{"compound": "KNaPdSe₂", "space_group": "Cmc2₁", "method": "PBEsol", "average volume per atom [Å^3/atom]": 24.6}
{"compound": "Ag₄Cu₃Al", "space_group": "R3m", "method": "HSE06", "density of states within about 0.2 eV of the Fermi energy [states/eV per atom]": 0.227}